DFT results

When NiAs-type platinum monobismuthide is calculated with WC, the calculated band gap is 0.00 eV. Measurements on it find a band gap of 0 eV (B8_1, a metal, no gap).